gaseous As(CF3)2, name: bis(trifluoromethyl)arsenic; G0W0@ωB97X-D3(BJ)//ωB97X-D3(BJ) (remark: not checked against measurements); IE of occupied level 13, numbered from the top with degenerate levels merged 21.9 eV; IE of occupied level 14, numbered from the top with degenerate levels merged 23.7 eV; IE of occupied level 15, numbered from the top with degenerate levels merged 24.1 eV; IE of occupied level 16, numbered from the top with degenerate levels merged 24.2 eV; IE of occupied level 17, numbered from the top with degenerate levels merged 38.4 eV; IE of occupied level 18, numbered from the top with degenerate levels merged 41.1 eV